First-principles data

At the r²SCAN+D3(BJ) level, ordered Zr0.25Ti0.75Se2 (space group P2/m) shows a heat of formation of -1.36 eV/atom.
At the MS1 level, GeSSe (space group Pmm2) (remark: doubtful: it includes the strain energy of another functional's geometry) shows a heat of formation of -0.25 eV/atom.
At the MACE-MPA-0 (machine-learned potential) level, Sc4SnBi (space group Imma) shows a heat of formation of -0.55 eV/atom.
According to r²SCAN, Al4Ti2Y (space group I4/mmm) has a heat of formation of -0.48 eV/atom.
At the r²SCAN+SOC level, MoAs2 (space group Cmc2_1) (remark: doubtful: it includes the strain energy of another functional's geometry) shows a heat of formation of -0.25 eV/atom.
According to r²SCAN, Sr2Sb2O4BrCl (space group Pm) has a heat of formation of -2.28 eV/atom.
At the MACE-MPA-0 (machine-learned potential) level, MgCdZn4S6 (space group Cm) shows a heat of formation of -0.88 eV/atom.
At the PET-MAD-S 1.6 (machine-learned potential) level, AgZnMgF5 (space group Cmc2_1) shows a heat of formation of -2.69 eV/atom.
At the r²SCAN level, IrSbP (space group P2_1/c) shows a heat of formation of -0.65 eV/atom.
According to r²SCAN, Ba2N2At (space group C2/c) has a heat of formation of -1.19 eV/atom.
At the r²SCAN+rVV10 level, Hf3Ti2NbCoSb2 (space group Amm2) shows a heat of formation of -0.43 eV/atom.
According to HSE, Y3Sc3C2 (space group C2) has a heat of formation of -0.30 eV/atom.
At the r²SCAN level, Zn2Rh3Lu3Mg (space group Amm2) shows a heat of formation of -0.73 eV/atom.
According to optB86b-vdW, MnCr2V (space group I4/mmm) (remark: doubtful: it includes the strain energy of another functional's geometry) has a heat of formation of -0.11 eV/atom.
At the rev-vdW-DF2 level, AlSiS3 (space group P-31m) shows a heat of formation of -0.93 eV/atom.
According to r²SCAN, HfAg4Au4 (space group Cm) has a heat of formation of -0.12 eV/atom.
According to r²SCAN, RaI2Br2 (space group P1) has a heat of formation of -1.53 eV/atom.
At the MACE-MPA-0 (machine-learned potential) level, Al3Ga3ScN7 (space group Cm) shows a heat of formation of -1.05 eV/atom.
According to GGA-PBEsol, BaPt2Sb2 (space group C2/m) has a heat of formation of -0.82 eV/atom.
According to HSE, PtPd2B2 (space group C2) has a heat of formation of -0.30 eV/atom.
According to rev-vdW-DF2, CaTeMoO6 (space group P-42_1m) has a heat of formation of -2.18 eV/atom.
At the HSE level, LuCsTe2 (space group P6_3/mmc) shows a heat of formation of -1.54 eV/atom.
At the DFT-LDA level, La4Zn3Ga (space group R-3m) (remark: doubtful: it includes the strain energy of another functional's geometry) shows a heat of formation of -0.33 eV/atom.
At the r²SCAN level, RbCaVI2Cl4 (space group C2) shows a heat of formation of -1.92 eV/atom.